Calculated properties

amorphous InGaZnO4 with a low mass density of 4.75 g cm⁻³, O atom (bonded to 1 In, 1 Ga and 1 Zn at 1.78 to 2.13 Å), quenched sample no. 6, free of defects by r²SCAN with semicore states (remark: such values missed their lab check; a learned potential made the glass) => ¹⁷O quadrupole coupling constant (C_Q) 5.25 MHz